First-principles data

Calculations on Er on C's site in 4H-SiC (P63mc) (4H polytype, quasi-cubic (k) C site, charge +3, Er relaxed off the site, like an interstitial beside a vacancy, no free-carrier scattering, 1e20 defects/cm³, averaged over directions) with r2SCAN + T-matrix and Boltzmann transport (remark: this method missed its lab check on dopants that give free carriers) yield a lattice thermal conductivity at 300 K (with only the defect's mass change) of 138 W/(m K).
With r2SCAN + T-matrix and Boltzmann transport, we obtain for Au on Ga's site in wurtzite GaN (P63mc) (charge +1, 3 unpaired electrons, no free-carrier scattering, 1e20 defects/cm³, averaged over directions) (remark: this method missed its lab check on dopants that give free carriers; the defect's scattering is probably a little low; leaves out scattering by the defect's spin or reorientation) a lattice thermal conductivity at 300 K (free paths limited by boundaries to 20 nm) of 16.3 W/(m K), a lattice thermal conductivity at 300 K (free paths limited by boundaries to 100 nm) of 33.7 W/(m K) and a lattice thermal conductivity at 300 K (free paths limited by boundaries to 1000 nm) of 54.2 W/(m K).
Calculations on an arsenic dopant on an aluminum site in w-aluminum nitride (neutral, 1e20 defects/cm³, averaged over directions) with PBEsol (partly with r2SCAN force constants) + T-matrix and Boltzmann transport (remark: the same calculation in r2SCAN missed its lab check) yield a lattice thermal conductivity at 300 K (free paths limited by boundaries to 20 nm) of 26.2 W/(m K), a lattice thermal conductivity at 300 K (free paths limited by boundaries to 100 nm) of 49.9 W/(m K) and a lattice thermal conductivity at 300 K (free paths limited by boundaries to 1000 nm) of 72.0 W/(m K).
Calculations on a sodium dopant on an aluminum site in zinc-blende aluminum phosphide (F$\bar{4}$3m) (charge -2, no free-carrier scattering, 1e20 defects/cm³) with PBEsol (partly with r2SCAN force constants) + T-matrix and Boltzmann transport (remark: the same calculation in r2SCAN missed its lab check on dopants that give free carriers) yield a lattice thermal conductivity at 300 K (with only the defect's mass change) of 81.9 W/(m K).
With r2SCAN + T-matrix and Boltzmann transport, we obtain for a substitutional vanadium dopant in diamond (carbon) (charge -1, 2 unpaired electrons, no free-carrier scattering) (remark: this method missed its lab check on dopants that give free carriers; leaves out scattering by the defect's spin or reorientation; rough, as it's largely extrapolated to long waves) a lattice thermal conductivity at 300 K (1e21 defects/cm³) of 167 W/(m K).
Calculations on a silicon dopant on a phosphorus site in zinc-blende indium phosphide (charge -1, no free-carrier scattering, 1e20 defects/cm³) with r2SCAN + T-matrix and Boltzmann transport (remark: this method missed its lab check on dopants that give free carriers; the defect's scattering is probably a little low; the change in the bonds probably reaches beyond the atoms calculated) yield a lattice thermal conductivity at 300 K (free paths limited by boundaries to 20 nm) of 4.61 W/(m K), a lattice thermal conductivity at 300 K (free paths limited by boundaries to 100 nm) of 12.1 W/(m K) and a lattice thermal conductivity at 300 K (free paths limited by boundaries to 1000 nm) of 29.1 W/(m K).
Calculations on an arsenic dopant on a zinc site in wurtzite zinc oxide (P6$_3$mc) (charge +1, no free-carrier scattering, averaged over directions) with r2SCAN + T-matrix and Boltzmann transport (remark: this method missed its lab check on dopants that give free carriers; the defect's scattering is probably a little low) yield a lattice thermal conductivity at 300 K (1e17 defects/cm³) of 48.0 W/(m K), a lattice thermal conductivity at 300 K (1e18 defects/cm³) of 47.3 W/(m K), a lattice thermal conductivity at 300 K (1e19 defects/cm³) of 42.2 W/(m K), a lattice thermal conductivity at 300 K (1e20 defects/cm³) of 24.6 W/(m K) and a lattice thermal conductivity at 300 K (1e21 defects/cm³) of 8.12 W/(m K).
With r2SCAN + T-matrix and Boltzmann transport, we obtain for O on P's site in zinc-blende BP (F-43m) (charge +1, no free-carrier scattering, 1e20 defects/cm³) (remark: this method missed its lab check on dopants that give free carriers) a lattice thermal conductivity at 300 K (free paths limited by boundaries to 20 nm) of 26.6 W/(m K), a lattice thermal conductivity at 300 K (free paths limited by boundaries to 100 nm) of 60.3 W/(m K) and a lattice thermal conductivity at 300 K (free paths limited by boundaries to 1000 nm) of 117 W/(m K).